* a Si dangling bond (backed by three C) with N in place of the Si near the interface of SiO2 on 4H-SiC(11-20), 0.8 Å into the 4H-SiC from interface 2: DFT (r2SCAN) (remark: one site in one model; the same calculation in HSE06 missed its lab check) transition level above valence band of 4H-SiC (+1/0) 0.67 eV
* dimerized silicon (100)-(2×1) whose dimers each carry one hydrogen atom and one NH<sub>2</sub> group, the latter always on the same side of the row, reaction N-H* + SiH3(NiPr2) → N-SiH3* + HNiPr2 (first ligand exchange), cell area 1.18 nm²: transition-state theory on HSE06-D3(BJ)//r²SCAN+rVV10 with a ωB97M-V cluster correction (remark: r2SCAN+rVV10 missed its lab check on barriers) log10 of the rate constant of crossing the barrier in s⁻¹ (from the adsorbed state, 100 °C) -0.4, log10 of the rate constant of crossing the barrier in s⁻¹ (from the adsorbed state, 200 °C) 2.2, log10 of the rate constant of crossing the barrier in s⁻¹ (from the adsorbed state, 300 °C) 3.8, log10 of the rate constant of crossing the barrier in s⁻¹ (from the adsorbed state, 400 °C) 5.0
* magnesium-doped zinc blende ZnS, 8.33 at.% on the cation sublattice, stress-free, Zn<sub>44</sub>Mg<sub>4</sub>S<sub>48</sub> SQS supercell, one configuration: DFT-LDA (remark: not checked against measurements) energy relative to the wurtzite phase -5.4 meV per formula unit
* intermediate minimum along the W-O bond cleavage of WO<sub>2</sub>(OH)-OWO<sub>2</sub>OH (a model cluster of WO<sub>3</sub>) by HF with H<sub>3</sub>O⁺ in aqueous solution, 3 further explicit waters, etchant at 1 mol/L, its parts already together, a path on which the metal first binds the new group; at this point: with the bond whole and a new group other than water on the metal: ωB97M-V/SMD//B3LYP-D4 W-O Wiberg bond order (bond to the leaving group) 0.71, intrinsic atomic orbital charge on the central W 2.11 e, intrinsic atomic orbital charge on the leaving O -0.79 e, W-F Wiberg bond order (new bond) 0.61